First-principles data

| Compound | Space group | expt. | Method | Magnetization M [Bohr magnetons per atom] |
|---|---|---|---|---|
| triclinic F12 Rb6 Rh1 | P-1 | - | r2SCAN | 0.11 |
| spinel FeV2O4 | - | saturation moment per atom 0.151 μB (spinel, 4 K) | HSE06 | 0.00 |
| triclinic Ag1 Cu2 Mg1 O10 Se2 | P1 | - | r2SCAN+U | 0.00 |
| triclinic Li4 Mn3 O16 P4 Sb1 | P1 | - | r2SCAN+U | 0.14 |